compound; symmetry; case; method; result
Rb₂Y₂SnSe₅; P2₁/m, monoclinic; -; r2SCAN+rVV10; net magnetic moment μ 0.00 μB/atom
InAlO₃; C2/m, monoclinic; -; DFT (PBE); net magnetic moment μ 0.00 μB/atom
CsCu₃Se₂; C2/c, monoclinic; -; hybrid DFT (HSE06); atomic volume 32.6 A^3/atom
LiAgCoF₆; P4₂nm, tetragonal; -; r2SCANh; "calculated minimum direct band gap 1.90 eV; D_calc 4.51 g/cm^3"
Mn₇Bi₈; P3̄m1, trigonal; transition: Curie; PBE linear response, Monte Carlo; Curie temperature from linear-response exchange parameters 636 K
YCoGa; P6̄2m, hexagonal; -; DFT (r2SCAN); enthalpy of formation -0.36 eV/atom
GaO(OH) (gallium oxyhydroxide); Cm, monoclinic; -; DFT (r2SCAN); "maximum longitudinal piezoelectric constant e33 0.75 C m⁻²; highest longitudinal piezoelectric charge constant 3.1 pC/N; piezoelectric voltage coefficient g33 along the direction of its maximum 30.5 mV m/N; maximum shear-mode piezoelectric charge coefficient 4.4 pC/N; hydrostatic piezoelectric coefficient dh 3.6 pC/N; maximum electromechanical coupling coefficient k_t² 2.2 %"
CdInGaTe4; I-4; -; HSE06+D3; net magnetic moment μ 0.00 μB/atom